DFT results

- initially clean Mo(110) surface with H at a coverage of 4.8 × 10¹⁴ cm⁻², recoil ejection of Mo from the surface, kick along the outward normal to the Mo atom, which has 10 Mo-Mo and 2 Mo-H bonds to the surface and lies 1.10 Å below the highest atom, 0.84 nm² cell at 0 K, one trajectory after a recoil of 8.122 eV: r2SCAN molecular dynamics net upward shift of the molybdenum atom 13.99 fs into the trajectory 0.55 angstrom, net upward shift of the molybdenum atom 27.19 fs into the trajectory 1.03 angstrom, net upward shift of the molybdenum atom 42.59 fs into the trajectory 1.53 angstrom, net upward shift of the molybdenum atom 60.19 fs into the trajectory 2.03 angstrom, net upward shift of the molybdenum atom 79.99 fs into the trajectory 2.50 angstrom, net upward shift of the molybdenum atom 106.39 fs into the trajectory 3.01 angstrom